Crystal & Symmetry & Method & Remark & E_f [eV atom⁻¹] \\
\hline
BaWSe3 & Pm-3m & PET-OMat-S (machine-learned potential) & - & -0.69 \\
CsRbRuCl4Br2 & I-4m2 & LDA & doubtful: it includes the strain energy of another functional's geometry & -1.39 \\
Pd2NiIn4 & R-3m & r2SCAN & - & -0.30 \\
Tl2CuAuI6 & I4/mmm & LDA & doubtful: it includes the strain energy of another functional's geometry & -0.46 \\
BaMg2O3 & Immm & TM & doubtful: it includes the strain energy of another functional's geometry & -2.74 \\
MgZnSe2 & Pmc2_1 & PET-OMAD-S (machine-learned potential) & - & -0.93 \\
Mg2AgBr5 & Cmcm & r2SCAN & - & -1.40 \\
Mg4Sb2N & I4/mmm & LAK & - & -0.44 \\
TaCo4Ga3 & I4/mmm & rSCAN & doubtful: it includes the strain energy of another functional's geometry & -0.29 \\
Pd3Au8 & C2/m & LDA & doubtful: it includes the strain energy of another functional's geometry & -0.04 \\
HfPtS4 & C2/m & HSE06+D3(BJ) & doubtful: it includes the strain energy of another functional's geometry & -1.09 \\
Ge3Sn5 & Fmm2 & WC & doubtful: it includes the strain energy of another functional's geometry & 0.04 \\
Nb5MoC3N3 & P3m1 & PBEsol & - & -0.78 \\
Cu2MoO4 & Fd-3m & RPA@r²SCAN & - & -1.22 \\
SrNi2Ga5 & Immm & r2SCAN & - & -0.46 \\
MgPd5Hg2 & I4/mmm & PET-MAD-S 1.6 (machine-learned potential) & - & -0.34 \\